Ti3V13 in Amm2 / r2SCAN / titanium 3d occupation number per atom 3.0 / occupied Ti 3d band center relative to the Fermi level -1.45 eV / vanadium 3d occupation number per atom 3.9 / occupied V 3d band center relative to the Fermi level -1.57 eV
AuAlSe2 in C2 / r2SCAN+rVV10 / average volume per atom 24.2 Å³/atom
YNi3Zn9 in C2/m, no. 12 / r2SCAN / C_abs/V of a small sphere in water (400–700 nm) 17 μm²/μm³ / C_abs/V of a small sphere in water (700–1350 nm) 4.8 μm²/μm³
NaIn2CrCl6 in P21/c, no. 14 / r2SCAN+U+rVV10 / In quadrupolar coupling constant CQ (absolute value) 35.6 MHz / maximum indium nuclear quadrupole resonance (NQR) frequency 5.80 MHz / Vzz at the Cr nucleus 0.31 ×10²¹ V/m² / η of the EFG at Cr 0.25 / Cr quadrupolar coupling constant CQ (absolute value) 1.13 MHz / maximum chromium nuclear quadrupole resonance (NQR) frequency 0.570 MHz
Ca2Au8Zn3Ga in C222, no. 21 / r2SCAN / perceptual lightness L* 87 / CIELAB a* -1 / colour coordinate b* 6 / chroma C* 6
Nb12PdGa3 in Pmmm, no. 47 / r2SCAN / hyperbolic spectral bandwidth Δ(ħω) 0.00 eV / mean interband ε″ (800–2500 nm) 61
CsTl2NbS4 in I-42m, no. 121 / r2SCAN+rVV10 / splitting of the top two valence bands 0.24 eV
MnGeO in Pmn21, no. 31 / r2SCAN / average volume per atom 13.7 Å³/atom
FeNi3Rh2 in C2/m, no. 12 / r2SCAN / dNN(Ni–Ni) 2.52 Å / nearest-neighbour bond length d(Fe–Rh) 2.54 Å
Li4MnCr3O8 in C2/m, no. 12 / r2SCAN+U shifted to the HSE06 gap / threshold energy for direct absorption of 1 per micrometer 3.02 eV / calculated absorption onset energy minus bandgap 0.02 eV / threshold energy for direct absorption of 10 per micrometer 5.20 eV / 589 nm absorption coefficient due to k-conserving transitions 0.00 per μm / maximum theoretical PV efficiency for a 0.5-micrometer-thick absorber (direct absorption only) 3.5 %
MnSO4 in Pmn21, no. 31 / r2SCAN+U shifted to the HSE06 gap / refractive index along the a axis at 589 nm 1.69 / index of refraction for b-polarized light (589 nm) 1.71 / n (E ∥ c, λ = 589 nm) 1.71
Cs2AgBr3Cl in Amm2 / HSE06 / largest sphere-integrated Ag moment magnitude 0.32 μ_B / largest sphere-integrated Br moment magnitude 0.14 μ_B / largest sphere-integrated Cl moment magnitude 0.11 μ_B
Rb3H6TeO6Cl3 in R-3c, no. 167 / r2SCAN / ΔEf -1.41 eV per atom
Ag2CoCl4 in I-42m / r2SCAN+U+rVV10 / average electron effective mass 21.00 m₀
Sr5InGa2 in I4/mcm / r2SCAN / total magnetic moment per atom 0.05 μB/atom
Eu4As2O in I4/mmm / r2SCAN+rVV10 / C_abs/V of a small sphere in water (400–700 nm) 9.1 μm²/μm³ / C_abs/V of a small sphere in water (700–1350 nm) 8.7 μm²/μm³
LaEuPd4P4 in P4/mmm, 151Eu Mössbauer spectrum / r2SCAN / Eu isomer shift relative to EuF3 -8.7 mm/s / Eu quadrupole coupling constant -3.52 mm/s / Vzz at the Eu nucleus -2.80 ×10²¹ V/m² / η of the EFG at Eu 0.12
La3Pt4Zn2 in C2/m, no. 12 / r2SCAN / hyperbolic spectral bandwidth Δ(ħω) 0.00 eV / mean interband ε″ (800–2500 nm) 35
orthorhombic BaPuO3 / r2SCAN+U / magnitude of the spin contribution to the plutonium magnetic moment in the presence of SOC 3.40 μ_B / net spin magnetisation including spin-orbit coupling 3.85 μB per formula unit
Ca2AgZnN in P21/m, no. 11 / r2SCAN / Vzz at the N nucleus 3.25 ×10²¹ V/m² / η of the EFG at N 0.46 / N quadrupolar coupling constant CQ (absolute value) 1.61 MHz / maximum nitrogen nuclear quadrupole resonance (NQR) frequency 1.39 MHz
La6Co2C in C2/m, no. 12 / r2SCAN+rVV10 / average volume per atom 28.8 Å³/atom
La5Pt2In4 in Pbam, no. 55 / r2SCAN / average volume per atom 27.9 Å³/atom
K2BaCdBr6 in R3 / r2SCAN+rVV10 / splitting of the top two valence bands 0.00 eV
K2PtC2 in P-3m1 / HSE06 / calculated minimum direct band gap 1.66 eV / calculated band gap with SOC 1.31 eV / calculated minimum direct band gap with spin-orbit coupling 1.35 eV